FeB-type ZrGe | r²SCAN | electronic DOS in a window of about ±0.4 eV centered on the Fermi energy: 0.291 states/eV per atom